Computed values

Calculations on trigonal In6N3PAs2 [P31m] with DFT-PBEsol yield an energy of formation of 0.12 eV/atom. With DFT (r2SCAN), we obtain for rhombohedral Co2Cu2Al [R-3m] an energy of formation of 0.11 eV/atom. With HSE06+D3(BJ), we obtain for an atomically thin sheet of monoclinic Hf2NbSnS8 [P2/m] (1-layer slab) (remark: doubtful: it includes the strain energy of another functional's geometry) an energy of formation of -1.20 eV/atom. Calculations on Pd2AsTe [P-6m2] with hybrid DFT (HSE06) (remark: doubtful: it includes the strain energy of another functional's geometry) yield an energy of formation of -0.40 eV/atom. With DFT (r2SCAN), we obtain for monoclinic Sc3Zr2Co2 [C2/m] an energy of formation of -0.16 eV/atom. Calculations on Ga2AlB2P5 [Cm] with DFT (r2SCAN) yield an energy of formation of -0.38 eV/atom. With MACE-MPA-0 (machine-learned potential), we obtain for orthorhombic ScHfZr6 [Amm2] an energy of formation of -0.01 eV/atom. With DFT-PBEsol, we obtain for hexagonal Y3MnAl3SiGe [P-6] an energy of formation of -0.66 eV/atom.